DFT results

According to RPBE, Pt3P2 (Ibam) (compare: mixture) has a DFT-RPBE band gap energy Eg of 0.00 eV. At the RPBE level, VOF3 (vanadium(V) oxyfluoride) (Cc, No. 9) (compare: structure) shows a DFT-RPBE band gap energy Eg of 4.26 eV.